Calculated properties

Ti4AuInC2 (No. 187); DFT (r2SCAN); heat of formation: -0.79 eV per atom
W2S3Te (C2/m), sheet, 1 layer; r2SCAN+D3(BJ) (remark: doubtful); hole conductivity effective mass (directional harmonic mean): 2.834 m0
Hf2TaS5Te (No. 156), Ti_Hf center (6-fold site), 1 of 8 replaced; r2SCAN+D3(BJ); lattice parameter a: 3.561 Å; c: 18.18 Å; mean distance between the dopant and its 6 nearest neighbours: 2.453 Å; relative change in volume per atom: -1.263 %
Sc3VRu4 (P4/mmm), Ta substituting for Sc (14-fold site), 1 in 12; r2SCAN+SOC; average DOS within approximately ±0.4 eV of the Fermi level: 0.474 states/eV per atom